[HSE06+D3(BJ)] Ga2Se3S2 (space group Cm, monoclinic): mean electron mass = 0.22 electron masses
[rMS-RPBEl] BaSr3SSe3 (space group Pmmm) (remark: doubtful): mean electron mass = 0.43 electron masses
[DFT-PBEsol] Bi2Ca4BaO2 (space group Pmm2, orthorhombic) (remark: doubtful: the gap is so narrow that the bands may be inverted): mean electron mass = 0.12 electron masses
[r2SCAN+rVV10] IrPbRbH6 (space group F-43m, cubic): mean electron mass = 0.56 electron masses